First-principles data

crystal, space group, method, result
Al1 Au2 In1 Ti2, P-4m2, r²SCAN, second-order elastic constant C13 97.84 GPa; second-order elastic constant C33 176.7 GPa; second-order elastic constant C44 66.71 GPa; ν_VRH 0.309; longitudinal wave velocity of the polycrystalline aggregate 4.705 km/s; shear sound speed (polycrystalline) 2.475 km/s
Hf2 Se6 V1, P-31m, rVV10, second-order elastic constant C13 17.86 GPa; second-order elastic constant C33 45.12 GPa; second-order elastic constant C44 11.49 GPa; max. atomic spin moment m_s 1.352 μ_B; ν_VRH 0.264
Co4 In1 Ni5, P4/mmm, r²SCAN, second-order elastic constant C13 163.7 GPa; second-order elastic constant C33 218.4 GPa; second-order elastic constant C44 113.3 GPa; max. atomic spin moment m_s 2.068 μ_B; ν_VRH 0.323; longitudinal wave velocity of the polycrystalline aggregate 5.579 km/s
Ag3 Ti5, P4/mmm, PBEsol, second-order elastic constant C13 112.8 GPa; second-order elastic constant C33 163.6 GPa; second-order elastic constant C44 73.45 GPa; ν_VRH 0.334; longitudinal wave velocity of the polycrystalline aggregate 5.069 km/s; shear sound speed (polycrystalline) 2.530 km/s
Pt1 S4 Sn1, P3m1, rev-vdW-DF2, second-order elastic constant C13 18.70 GPa; second-order elastic constant C33 33.11 GPa; second-order elastic constant C44 11.69 GPa; ν_VRH 0.252
Ag1 Ti1, P4/mmm, PBEsol, second-order elastic constant C13 104.5 GPa; second-order elastic constant C33 194.7 GPa; second-order elastic constant C44 76.94 GPa; ν_VRH 0.358; longitudinal wave velocity of the polycrystalline aggregate 4.779 km/s; shear sound speed (polycrystalline) 2.248 km/s
FePd3Ni4, I4/mmm, PBEsol, second-order elastic constant C13 175.7 GPa; second-order elastic constant C33 278.0 GPa; second-order elastic constant C44 125.0 GPa; max. atomic spin moment m_s 3.015 μ_B; ν_VRH 0.311; longitudinal wave velocity of the polycrystalline aggregate 5.678 km/s
Ag1 Cu2 Pd1, P4/mmm, r²SCAN, second-order elastic constant C13 141.9 GPa; second-order elastic constant C33 159.1 GPa; second-order elastic constant C44 82.52 GPa; ν_VRH 0.364; longitudinal wave velocity of the polycrystalline aggregate 4.527 km/s; shear sound speed (polycrystalline) 2.091 km/s
Sr2ZrO2Te2, I4/mmm, LDA, second-order elastic constant C13 24.01 GPa; second-order elastic constant C33 74.21 GPa; second-order elastic constant C44 34.82 GPa; ν_VRH 0.211; longitudinal wave velocity of the polycrystalline aggregate 4.639 km/s; shear sound speed (polycrystalline) 2.806 km/s
Li2SiTeO6, R3, HSE06, second-order elastic constant C13 9.15 GPa; second-order elastic constant C33 102.0 GPa; second-order elastic constant C44 9.86 GPa; ν_VRH 0.305
delafossite AgScO2, R-3m, r²SCAN, second-order elastic constant C13 84.12 GPa; second-order elastic constant C33 355.7 GPa; second-order elastic constant C44 11.19 GPa; ν_VRH 0.368
Br1 Cd1 Cl2 K1, P4/mmm, BLYP, second-order elastic constant C13 14.42 GPa; second-order elastic constant C33 42.86 GPa; second-order elastic constant C44 7.35 GPa; ν_VRH 0.320; longitudinal wave velocity of the polycrystalline aggregate 3.544 km/s; shear sound speed (polycrystalline) 1.822 km/s